First-principles data

1L PbI2 on a Nb2CS2 electrode; r2SCAN+rVV10 with HSE06 band edges (remark: this method failed a lab check: a barrier's change between two contacts, against spectra); electron barrier 1.45 eV
MAX-phase V2GaC(0001)/rhombohedral double perovskite Ba2BiSbO6(10-11) interface; r2SCAN+rVV10 with HSE06 band edges (remark: this method failed a lab check: a barrier's change between two metals on one substrate); electron barrier 0.74 eV
1L PbI2 on an Ag(100) electrode; r2SCAN+rVV10 with HSE06 band edges (remark: this method failed a lab check: a barrier's change between two contacts, against spectra); electron barrier -0.383 eV
interface between TiSi and In2AsP(001); r2SCAN with HSE06 band edges (remark: this method failed a lab check: a barrier's change between two contacts on one III–V crystal; this method failed a lab check: a barrier's change between two nitrides or other such compounds on Si or Ge); electron barrier 0.02 eV; hole barrier 0.73 eV
interface between amorphous Ti0.8Ta0.2O2.1 and 4H-SiC; r2SCAN with hybrid band edges (remark: a learned potential made the glass; this method failed a lab check: barrier for electrons); electron barrier -0.105 eV
1L PbI2 on a TiC(100) electrode; r2SCAN+rVV10 with HSE06 band edges (remark: this method failed a lab check: a barrier's change between two contacts, against spectra); electron barrier 0.203 eV
Nb(110) coating on LaGaO3(010) (orthorhombic perovskite type); r2SCAN+rVV10 with HSE06 band edges (remark: the interface didn't stay intact); electron barrier 1.96 eV
Ga(010) coating on NaF(001) (rock salt type); r2SCAN+rVV10 with HSE06 band edges; electron barrier 3.73 eV
Y3Si5 on Cd2SeTe(110); r2SCAN with HSE06 band edges (remark: this method failed a lab check: a barrier's change between two contacts on one III–V crystal; this method failed a lab check: a barrier's change between two nitrides or other such compounds on Si or Ge); electron barrier -0.37 eV; hole barrier 1.47 eV
tetragonal Ni3P(110)/monoclinic BiSe2(100) interface; r2SCAN+rVV10 with HSE06 band edges (remark: this method failed a lab check: a barrier's change between two metals on one substrate); electron barrier 0.66 eV; hole barrier 0.04 eV
interface between CrSi and 6H-SiC(0001); r2SCAN with HSE06 band edges (remark: this method failed its lab check); electron barrier 0.91 eV; hole barrier 2.00 eV
TaN(10-10) (P-6m2)/orthorhombic CsPbBr3(010) interface; r2SCAN+rVV10 with HSE06 band edges (remark: this method failed a lab check: a barrier's change between two metals on one substrate); electron barrier 1.29 eV; hole barrier 0.18 eV
P42/mnm IrO2(100) on R3c BiAlO3(11-20); r2SCAN+rVV10 with HSE06 band edges (remark: this method failed a lab check: a barrier's change between two metals on one substrate); electron barrier 1.14 eV
monoclinic NbSe3(001)/monoclinic LuNbO4(010) interface; r2SCAN+rVV10 with HSE06 band edges (remark: this method failed a lab check: a barrier's change between two metals on one substrate); electron barrier 2.00 eV; hole barrier 3.19 eV
1L PbI2 on a Cu(111) electrode; r2SCAN+rVV10 with HSE06 band edges (remark: this method failed a lab check: a barrier's change between two contacts, against spectra); electron barrier -0.239 eV
interface between WIr3 and InGaAs2(110); r2SCAN with HSE06 band edges (remark: this method failed its lab check); electron barrier -0.41 eV
interface between amorphous Sr0.8Si0.2O1.2 and Si; r2SCAN with hybrid band edges (remark: a learned potential made the glass; this method failed its lab check); electron barrier 1.552 eV
amorphous Ti0.8Al0.2O1.9 on 3C-SiC; r2SCAN with hybrid band edges (remark: a learned potential made the glass; this method failed its lab check); electron barrier 0.918 eV; hole barrier 1.888 eV
1L PbI2 on a W(100) electrode; r2SCAN+rVV10 with HSE06 band edges (remark: the sheet didn't stay whole; this method failed a lab check: a barrier's change between two contacts, against spectra); electron barrier 1.146 eV
orthorhombic Cu2GeTe3(101)/rhombohedral Ge4As2Te7(0001) interface; r2SCAN+rVV10 with HSE06 band edges (remark: this method failed a lab check: a barrier's change between two metals on one substrate); electron barrier 0.21 eV
1L BiOI on an Ag(110) electrode; r2SCAN+rVV10 with HSE06 band edges (remark: this method failed a lab check: a barrier's change between two contacts, against spectra); electron barrier -0.736 eV
1L Bi2Se3 on a 1T-TaSe2 electrode; r2SCAN+rVV10 with HSE06 band edges (remark: this method failed a lab check: a barrier's change between two contacts, against spectra); electron barrier -0.50 eV
GdB2 on GaN(000-1); r2SCAN with HSE06 band edges (remark: this method failed its lab check; 4f levels left out); electron barrier -0.17 eV
tetragonal NbAs(001)/cubic Cu3VS4(100) interface; r2SCAN+rVV10 with HSE06 band edges (remark: this method failed a lab check: a barrier's change between two metals on one substrate); electron barrier 0.51 eV; hole barrier 1.49 eV